1. tetragonal Cd3BeS4 (I-42m, #121): DFT (r2SCAN) shear modulus G 25 GPa, modulus of elasticity 66 GPa
2. orthorhombic Ir7Zn5B3 (Pmma, #51): DFT (r2SCAN) shear modulus G 95 GPa, modulus of elasticity 251 GPa